Simulation summary

formula & symmetry & method & nearest neighbours (Nb–C) [Å] & nearest neighbours (Ti–C) [Å] & nearest neighbours (Hf–C) [Å] \\
\hline
C4 Hf1 Nb2 Ti1 & P2/m & r²SCAN & 2.22 & 2.23 & 2.26 \\